Calculated properties

## CdO(100) slab in I4/mcm, 7.6 Å slab
DFT (LDA) results
ionization energy: 5.41 eV

## Y3AsP2O12 in C222
hybrid DFT (HSE06) results
mean distance from As to its 4 nearest neighbours: 1.678 Å

## La4PdAg3 in P4/mmm
DFT (PBEsol) results
elastic constant C33: 72.04 GPa
elastic constant C44: 18.26 GPa
Poisson's ratio (Hill average): 0.397
longitudinal speed of sound in a polycrystal: 3.163 km/s
transverse speed of sound in a polycrystal: 1.305 km/s
elastic Debye temperature: 149.0 K

## Sc2Hf2PdPt11 in I4/mmm
DFT (r2SCAN) results
theoretical band gap: 0.00 eV

## MgNiSi in P4/nmm, Al dopant on a Ni site (Al_Ni), substituted fraction x = 1/8
hybrid DFT (HSE06) results
density of states within about 0.4 eV of the Fermi level: 0.351 states/eV per atom

## behoite (BeH2O2)
hybrid DFT (HSE06) results
theoretical widest gap near the Fermi level: 7.488 eV
theoretical gap between filled and empty levels: 7.488 eV

## ThOI2 in R3m, two-dimensional (2D) nanosheet, 1-layer
r2SCAN+D3(BJ) results
mean distance to the nearest neighbour: 2.829 Å
height between the outermost atoms: 4.746 Å
lattice constant a: 4.037 Å

## Hf2CrSi2 in P4/mbm, Ti dopant on a Cr site (Ti_Cr), substituted fraction x = 1/6
N12 results
density of states within about 0.4 eV of the Fermi level: 0.553 states/eV per atom

## TaW2B4 in Immm, neutral interstitial H atom (H_i), 35-atom supercell
hybrid DFT (HSE06) results
density of states within about 0.4 eV of the Fermi level: 0.264 states/eV per atom

## Mg3Y2(110) slab in P4/mmm, 5.3 Å slab
HSEsol results
remark: doubtful: it includes the strain energy of another functional's geometry
surface energy: 0.95 J/m2

## Ba2CaRuO6 in I4/m
DFT (PBEsol) results
remark: not the ground state
bulk modulus: 122 GPa

## CoCr2Se4 in C2/m, (110) surface, 3.4 Å film
DFT (r2SCAN) results
density of states within about 0.2 eV of the Fermi level: 0.281 states/eV per atom
spin polarisation near the Fermi level: 99.99 %
largest spin moment on one atom: 3.056 μB

## SrSiV2O8(10-10) slab in P-3, 9.2 Å slab
HISS results
electron affinity: 4.65 eV

## La4RuSn in C2/c, Sr dopant on a La site (Sr_La) (next to 8 La, 2 Ru and 2 Sn), substituted fraction x = 1/16
DFT (PBEsol) results
remark: doubtful: the cells may differ in a second way, such as a distortion that only some of them made, so their differences needn't come from the stated change
density of states within about 0.4 eV of the Fermi level: 0.984 states/eV per atom

## Mg2Al2Se3Te2 in P-3m1, neutral Al-on-Mg antisite defect (Al_Mg), 36-atom supercell
rVV10 results
remark: doubtful
net spin moment of the cell: 0.108 μB
largest spin moment on one atom: 0.026 μB

## Co4Pt3Ni(010) slab in Immm, 5.6 Å slab
EAM (force field) results
surface energy: 2.48 J/m2